Calculated properties

We ran r2SCAN+rVV10 on a free-standing (101) film of 12 cation layers cut from polar orthorhombic (Pca21) HfO2 (polar axis c, 1×2 cell, with 1 × (O²⁻ added on the positive face and O²⁻ taken off on the negative face) per 73 Å² cell) (remark: not checked against measurements) and found that its separation of cation layers 7 and 8 (layer 1 at the face with positive polarization charge) is 1.806 Å, its separation of cation layers 8 and 9 (layer 1 at the face with positive polarization charge) is 1.817 Å, its separation of cation layers 9 and 10 (layer 1 at the face with positive polarization charge) is 1.806 Å, its separation of cation layers 10 and 11 (layer 1 at the face with positive polarization charge) is 1.880 Å and its separation of cation layers 11 and 12 (layer 1 at the face with positive polarization charge) is 1.662 Å.
When a freestanding (101)-oriented ZrO2 thin film 8 cation layers thick, cut from the ferroelectric orthorhombic Pca2_1 phase (polar c axis, -1.5% in-plane biaxial strain, 1 OH⁻ on the P+ face and 1 H⁺ on the P− face per 36 Å²) is calculated with r2SCAN+rVV10 (remark: not checked against measurements), the separation of cation layers 7 and 8 (layer 1 at the face with positive polarization charge) is 1.679 Å.
We ran r2SCAN+rVV10 on a freestanding (111)-oriented Hf0.5Zr0.5O2 thin film 8 cation layers thick, cut from the ferroelectric orthorhombic Pca2_1 phase (c as the polar axis, Hf layers alternating with Zr layers, 45 Å² surface cell with 4 H2O added to each side and 1 H⁺ removed from the positive side and placed on the negative side) (remark: not checked against measurements) and found that its separation of cation layers 7 and 8 (layer 1 at the face with positive polarization charge) is 2.940 Å.